Calculations on a substitutional nickel impurity at the cobalt site in Pb3CoZr5 (P63/mcm, no. 193) (1 out of 4) with GGA-PBEsol yield a substitution energy of -0.18 eV.
Calculations on a substitutional tin impurity at the indium site in InPO4 (indium phosphate) (I41/amd, no. 141) (1 out of 6) with r²SCAN yield a unit-cell parameter a of 6.731 Å, a lattice parameter c of 5.919 Å, a mean dopant-site bond length (CN = 8) of 2.303 Å and a relative change in mean atomic volume of 1.550 %.
Calculations on the (001) surface of Co2Pt (I41/amd) (5.5 Å film) with r²SCAN yield an E_vac − EF of 4.95 eV.
With WC, we obtain for a neutral indium-on-copper antisite (site 3 of 3) in In2Cu9Mg (C2/m, no. 12) (36-atom host supercell, chemical potentials taken from the elemental phases) (remark: doubtful: it includes the strain energy of another functional's geometry) a formation enthalpy of 0.51 eV.
With GGA-PBEsol, we obtain for a neutral palladium vacancy (site 2 of 3) in Pd3PtFe4 (Cmmm, no. 65) (32-atom host supercell, chemical potentials taken from the elemental phases) a formation enthalpy of 2.26 eV.
With r²SCAN, we obtain for a neutral Mg vacancy (site 3 of 3) in Mg2ZnO3 (Cmmm) (48-atom cell) an average outward breathing displacement of the defect's nearest neighbours of 0.139 Å and a largest host-atom relaxation distance of 0.145 Å.
With GGA-PBEsol, we obtain for a substitutional magnesium impurity at the indium site (site 1 of 3) in In6Ir (P4/mmm, no. 123) (1 out of 24) a substitution energy of -0.37 eV.
Calculations on a substitutional antimony impurity at the selenium site (site 1 of 2) in Sn3S4Se2 (P3m1, no. 156) (1 out of 14) with LDA (remark: doubtful) yield a net spin magnetisation per cell of 0.001 Bohr magnetons and a maximum local spin moment of 0.000 Bohr magnetons.